{"formula": "second transition state in the aqueous cleavage of the Si-B bond of SiH2(OH)-BH3⁻ (a cluster model of boron-doped silicon) by water (helped by H3PO4)", "case": "3 further explicit waters, etchant at 1 mol/L, direct path with no adduct; at this point: Si-O forms and Si-B breaks", "xc": "ωB97M-V/SMD//B3LYP-D4", "Wiberg bond order between the central Si and the leaving B": 0.27, "IAO-derived charge of the silicon center [e]": 1.24, "IAO charge on the leaving B [e]": -0.34, "Wiberg bond order of the Si–O bond being formed": 0.12}